DFT results

a polar o-phase (Pca21) ZrO₂ (010) film with 2 layers of metal ions and vacuum on both sides (c-axis polarization, substitution of 2 F for one O on both sides of the slab (2 per side, cell area 27 Å²)) was studied in PBEsol on r²SCAN+rVV10 geometries (remark: not checked against measurements), where its energy of the uncleaved crystal above the bulk monoclinic phase (space group P21/c) equals 52.3 meV per cation.
Within LDA on r²SCAN+rVV10 geometries, a free-standing (011) film of 7 cation layers cut from polar orthorhombic (Pca21) HfO2 (polar axis c, bare) (remark: not checked against measurements) is found to have an energy of the uncleaved crystal above the bulk monoclinic phase (space group P21/c) of 48.6 meV per cation.
Within r²SCAN+rVV10, a free-standing Hf₀.₅Zr₀.₅O₂ slab (parent phase: tetragonal P42/nmc, orientation: (001), cation layers: 6) (2 HF adsorbed on each side of the slab per 26 Å² cell, Hf and Zr on alternating planes, indexed to a 3.6 × 3.6 × 5.2 Å bulk cell) (remark: not checked against measurements) is found to have an energy of the uncleaved crystal above the bulk monoclinic phase (space group P21/c) of 94.5 meV per cation.